Calculated properties

monoclinic ZrO2 in P21/c, interstitial H next to interstitial H, charge +1, spin 1/2, about C1 symmetry, nucleus: Zr with 7 O at 2.05 to 2.29 Å, 3.32 Å from the atom with the most spin by PBEsol on HSE06 geometries (remark: hardly checked against measurements for such a metal; this charge is never the stable one; much of the isotropic part may be the PAW potential's error; the isotropic part is numerically unsure by about 3 MHz; the orbital term is left out, and may be large; the isotropic part lacks core polarization) => isotropic ⁹¹Zr hyperfine coupling a 7.63 MHz
HfZrO4 in Pc, interstitial N, polar orthorhombic phase, Hf and Zr in alternate (001) planes, charge -2, spin 1/2, about C1 symmetry, nucleus: Zr with 1 N at 2.11 Å and 7 O at 2.14 to 2.61 Å, 2.11 Å from the atom with the most spin by r2SCAN on HSE06 geometries (remark: this charge is never the stable one; the isotropic part is numerically unsure by about 3 MHz; the isotropic part lacks core polarization; in a test radical the isotropic part was over 25% off the all-electron value) => isotropic ⁹¹Zr hyperfine coupling a 13.3 MHz